Simulation summary

With r²SCAN, we obtain for VWMoMn (space group P42/mmc) (+0.5% uniaxial strain along [001]) a DOS within ~0.2 eV of EF of 0.371 states/eV per atom, an E_strained − E_unstrained of 0.408 meV per atom and a stress along the uniaxial loading direction (positive for tension) of 2.130 GPa.
With mBEEF, we obtain for rhombohedral CrCo intermetallic (space group R-3m) a DOS within ~0.2 eV of EF of 1.167 states/eV per atom, a mean Fermi velocity ⟨vF⟩ of 3.658 10⁵ m/s and a relative energy E_rel (reference: P4/mmm structure) of 158.0 meV per atom.
With PBEsol+D3(BJ)-ATM, we obtain for monoclinic niobium selenide Nb2Se3 (space group P21/m) (under biaxial strain of +3.6% in the (100) plane) a DOS within ~0.2 eV of EF of 0.510 states/eV per atom, an E_strained − E_unstrained of 25.33 meV per atom and a mean in-plane stress σ∥ (positive = tensile) of 5.497 GPa.
With PBEsol, we obtain for monoclinic cobalt chromium rhodium selenide CoCrRhSe4 (space group Cm) a DOS within ~0.2 eV of EF of 0.679 states/eV per atom, a near-EF spin polarization of 11.49 % and a maximum site-projected spin moment of 2.482 μ_B.
Calculations on MnCoTiSi2 (space group I-4m2) with HSE06 yield a DOS within ~0.2 eV of EF of 0.220 states/eV per atom, a near-EF spin polarization of 38.89 % and a maximum site-projected spin moment of 3.336 μ_B.
With MS-B86bl, we obtain for trigonal Nb3MoC2N2 (space group P3m1) a DOS within ~0.2 eV of EF of 0.290 states/eV per atom.
Calculations on orthorhombic calcium cadmium oxide CaCd2O3 (space group Cmmm) with BEEF-vdW yield a DOS within ~0.2 eV of EF of 0.107 states/eV per atom.
Calculations on trigonal vanadium ruthenium titanium nitride VRu2TiN4 (space group P3m1) with r²SCAN (remark: doubtful: the average over energy may be far from the value at the Fermi level itself, and can even change the other way) yield a DOS within ~0.2 eV of EF of 0.381 states/eV per atom.
Calculations on orthorhombic Ti5Cr intermetallic (space group Cmmm) (sheared by +4.5% between the [001] and [010] axes) with PBEsol yield a DOS within ~0.2 eV of EF of 1.315 states/eV per atom, an E_strained − E_unstrained of 4.326 meV per atom and a shear stress of 2.010 GPa.
With HSE06, we obtain for tetragonal hafnium rhodium indium silicide HfRh4In2Si (space group P4/mmm) (under biaxial strain of +2% in the (001) plane) a DOS within ~0.2 eV of EF of 0.417 states/eV per atom and a mean in-plane stress σ∥ (positive = tensile) of 4.736 GPa.
Calculations on tetragonal Pt5Al intermetallic (space group P4/mmm) with rev-vdW-DF2 yield a DOS within ~0.2 eV of EF of 1.125 states/eV per atom.
Calculations on monoclinic Mn3FeB3C (space group Pm) (under biaxial strain of +2.4% in the (001) plane) with HISS yield a DOS within ~0.2 eV of EF of 0.186 states/eV per atom, a near-EF spin polarization of -5.54 % and a maximum site-projected spin moment of 3.151 μ_B.
Calculations on monoclinic In4CaBi2 intermetallic (space group C2/m) (using the Li4CaBi2 cell parameters) with PBEsol yield a DOS within ~0.2 eV of EF of 0.598 states/eV per atom.
With optB88-vdW, we obtain for SnSiTe3 (space group P-31m) a DOS within ~0.2 eV of EF of 0.426 states/eV per atom.
Calculations on monoclinic Ti3Nb2Cr2 intermetallic (space group C2/m) with r2SCAN-L yield a DOS within ~0.2 eV of EF of 1.364 states/eV per atom.
With r2SCAN+D3(BJ), we obtain for rhombohedral bismuth selenide Bi3Se4 (space group R-3m) (ε_[0001] = -2%, uniaxial) a DOS within ~0.2 eV of EF of 0.378 states/eV per atom, an E_strained − E_unstrained of 0.835 meV per atom and a stress along the uniaxial loading direction (positive for tension) of -0.446 GPa.
Calculations on monoclinic Au7Ni3 intermetallic (space group C2/m) with r²SCAN (remark: doubtful) yield a DOS within ~0.2 eV of EF of 0.767 states/eV per atom.
Calculations on cubic Rh2VAl intermetallic (space group Fm-3m) with PBEsol yield a DOS within ~0.2 eV of EF of 1.329 states/eV per atom, a mean Fermi velocity ⟨vF⟩ of 1.793 10⁵ m/s, a near-EF spin polarization of 63.59 % and a maximum site-projected spin moment of 1.076 μ_B.
Calculations on monoclinic manganese titanium vanadium oxide MnTiVO4 (space group Cm) (+1.6% equibiaxial strain in (010), other strain components zero) with r²SCAN (remark: doubtful: the average over energy may be far from the value at the Fermi level itself, and can even change the other way) yield a DOS within ~0.2 eV of EF of 0.166 states/eV per atom.
Calculations on trigonal Ag2Au2Sn intermetallic (space group P3m1) with r²SCAN (remark: doubtful) yield a DOS within ~0.2 eV of EF of 0.335 states/eV per atom.
Calculations on orthorhombic Sm2Ni2In intermetallic (space group Cmmm) with SOGGA11 yield a DOS within ~0.2 eV of EF of 3.151 states/eV per atom, a near-EF spin polarization of 80.67 % and a maximum site-projected spin moment of 5.346 μ_B.
Calculations on tetragonal MnFe5Co2 intermetallic (space group I4/mmm) with LDA yield a DOS within ~0.2 eV of EF of 1.025 states/eV per atom, a near-EF spin polarization of 32.18 % and a maximum site-projected spin moment of 2.355 μ_B.
With r2SCAN+rVV10, we obtain for hexagonal FeSn8 intermetallic (space group P-62m) a DOS within ~0.2 eV of EF of 0.616 states/eV per atom.
Calculations on trigonal Ni3In2 intermetallic (space group P-3m1) (using the Au3In2 cell parameters) with r²SCAN yield a DOS within ~0.2 eV of EF of 0.761 states/eV per atom, a near-EF spin polarization of -29.27 % and a maximum site-projected spin moment of 0.925 μ_B.
Calculations on tetragonal TiNbMo6 intermetallic (space group P4/mmm) (sheared by +3% between the [110] and [001] axes) with LDA yield a DOS within ~0.2 eV of EF of 0.614 states/eV per atom.
Calculations on As2O2Te (space group I4/mmm) with SCAN+rVV10 yield a DOS within ~0.2 eV of EF of 0.128 states/eV per atom.
Calculations on InGaAs2 (space group Pmm2) with OFR2 yield a DOS within ~0.2 eV of EF of 0.370 states/eV per atom.
With SCAN+rVV10, we obtain for hexagonal titanium iron silicide TiFeSi (space group P63/mmc) (using the TiFeGe cell parameters) (remark: doubtful) a DOS within ~0.2 eV of EF of 0.806 states/eV per atom, a near-EF spin polarization of -32.27 % and a maximum site-projected spin moment of 1.421 μ_B.
With PBEsol, we obtain for orthorhombic cobalt rhodium arsenide CoRhAs2 (space group Pmn21) a DOS within ~0.2 eV of EF of 0.578 states/eV per atom, a Voigt–Reuss–Hill shear modulus of 71.29 GPa, an E_Hill of 188.4 GPa, a relative energy E_rel (reference: P21/m structure) of 29.52 meV per atom, a polycrystalline Poisson's ratio ν (Hill average) of 0.322 and a longitudinal wave velocity of the polycrystalline aggregate of 5.450 km s⁻¹.
With HSE03, we obtain for tetragonal Pd8Li intermetallic (space group I4/mmm) a DOS within ~0.2 eV of EF of 0.965 states/eV per atom.
Calculations on Pt5InGe (space group P4/mmm) (-1.5% biaxial strain in the (001) plane) with r2SCAN+SOC yield a DOS within ~0.2 eV of EF of 0.400 states/eV per atom.
With revTPSS, we obtain for hexagonal titanium nickel germanide TiNiGe (space group P-62m) (under biaxial strain of +0.8% in the (10-10) plane) a DOS within ~0.2 eV of EF of 0.665 states/eV per atom.